Calculated properties

| Compound | Space group | Functional | Result |
|---|---|---|---|
| Ti2Ni2GeSi | P21/m | DFT (PBE) | average distance from Ge to its 9 nearest neighbors 2.536 Å |
| Pd3Pt3SiGe2 | Pm | DFT (PBEsol) | average distance from Ge to its 9 nearest neighbors 2.602 Å; average distance from Si to its 9 nearest neighbors 2.544 Å |